Task: estimate the r²SCAN result for Y4Mg3Pd in P4/mmm, No. 123.
Answer: reflectance at a wavelength of 450 nm 49 %, reflectance at a wavelength of 550 nm 49 %, reflectance at a wavelength of 633 nm 52 % and reflectance at a wavelength of 650 nm 53 %

Q: What does HSE06 give for Nd4GeO8 in Pnma (remark: 4f levels left out)?
A: The theoretical electronic band gap is 5.14 eV.

Q: What does r²SCAN give for Sc6SiTe2 in Pnma, No. 62?
A: The V/N is 22.9 Å³/atom.

Task: estimate the r²SCAN result for CsHg(SO4)2 in P-3, No. 147.
Answer: magnetic moment 0.08 μB per atom

Q: What does r²SCAN give for Mn5Co6Al in Cmmm, No. 65?
A: The magnetisation μ0M is 1.70 T and the spin polarization at EF is 94 %.

Q: What does r2SCAN+rVV10 give for AsP in R-3m, No. 166?
A: The orbital-resolved DOS at EF for As 4s (eV⁻¹ per As atom) is 0.012, the orbital-resolved DOS at EF for As 4p (eV⁻¹ per As atom) is 0.10 and the orbital-resolved DOS at EF for P 3p (eV⁻¹ per P atom) is 0.056.

Task: estimate the r²SCAN result for Mg2TiRh3 in Cmmm, No. 65.
Answer: reflectance trough wavelength 530 nm and reflectivity at the dip 47 %

Task: estimate the r²SCAN result for Ca2Pt3Ge2 in C2/m, No. 12.
Answer: theoretical SOC-corrected band gap 0.00 eV